First-principles data

- magnesium copper oxide (MgCu₂O₃) (Pmmn, #59), Bi_Cu center, 6.25% Bi: DFT (LDA) electronic density of states near the Fermi level (within about 0.4 eV) 0.408 states/eV per atom
- SrRh₂SiGe (Cmme, #67), Al_Si center, 1 in 6: DFT-HSE06 electronic density of states near the Fermi level (within about 0.4 eV) 0.328 states/eV per atom
- manganese nickel sulfide (Mn₅NiS₈) (I4̄m2, #119), Ti_Mn center (6-fold site), 1 in 10: optB88-vdW electronic density of states near the Fermi level (within about 0.4 eV) 0.542 states/eV per atom, spin polarisation of the electronic states near the Fermi level -43.27 %, cell spin magnetic moment 7.026 μB, highest spin moment of any atom 3.537 μB
- In12GaSn3 (P4/mmm), neutral In vacancy (site 1 of 5), 32-atom cell: DFT-r2SCAN electronic density of states near the Fermi level (within about 0.4 eV) 0.484 states/eV per atom
- C11b Ti₂Pd, Mn_Pd center, 1 in 9: AM05 electronic density of states near the Fermi level (within about 0.4 eV) 0.850 states/eV per atom
- Sc2CoAl3 (P63/mmc), Ni substituting for Co, 25% Ni: DFT-PBEsol electronic density of states near the Fermi level (within about 0.4 eV) 0.786 states/eV per atom
- Ru-Cu-Ni-Al compound Ru₃CuNiAl₅ (Pm, #6): DFT-PBEsol electronic density of states near the Fermi level (within about 0.4 eV) 0.293 states/eV per atom
- full-Heusler MnCo₂Ge, W_Mn center, 1 in 8: DFT-PBEsol electronic density of states near the Fermi level (within about 0.4 eV) 0.499 states/eV per atom, spin polarisation of the electronic states near the Fermi level 22.37 %, cell spin magnetic moment 39 μB, highest spin moment of any atom 3.111 μB
- Sr-La-Ag compound SrLa₂Ag (P4mm, #99), V_La⁰ center (next to 4 Ag, 8 La and 1 Sr), 32-atom cell: DFT-HSE06 electronic density of states near the Fermi level (within about 0.4 eV) 0.938 states/eV per atom
- tantalum niobium vanadium carbide (TaNb₄VC₃) (P3m1, #156), Ta_V⁰ center, 36-atom cell: AM05 electronic density of states near the Fermi level (within about 0.4 eV) 0.497 states/eV per atom
- hafnium vanadium carbide (Hf₂VC₃) (P3̄m1, #164), N_C center (next to 3 Hf and 3 V), 1 in 12: LAK electronic density of states near the Fermi level (within about 0.4 eV) 0.317 states/eV per atom
- Sc-Pt-Pd-Cu compound Sc₄Pt₂PdCu (R3̄m, #166), Cu_Pd⁰ center, 32-atom cell: DFT-PBEsol electronic density of states near the Fermi level (within about 0.4 eV) 0.671 states/eV per atom
- Y-Ir-Rh compound Y₂Ir₃Rh (R3̄m, #166), Au_Rh center, 1 in 4: DFT-HSE06 electronic density of states near the Fermi level (within about 0.4 eV) 0.506 states/eV per atom
- lanthanum palladium silicide (La₂PdSi₃) (Fmmm, #69), V_La⁰ center (next to 4 Pd and 8 Si), 24-atom cell: DFT-r2SCAN electronic density of states near the Fermi level (within about 0.4 eV) 0.357 states/eV per atom
- Ta-W-Mo compound Ta₃W₃Mo (R3m, #160), Cr_Mo center, 1 in 4: r2SCAN+rVV10 electronic density of states near the Fermi level (within about 0.4 eV) 0.595 states/eV per atom
- Ca-Au-Ag-Ga compound Ca₂Au₄AgGa₃ (P4̄m2, #115), Al_Ga center (8-fold site), 16.7% Al: TPSS electronic density of states near the Fermi level (within about 0.4 eV) 0.425 states/eV per atom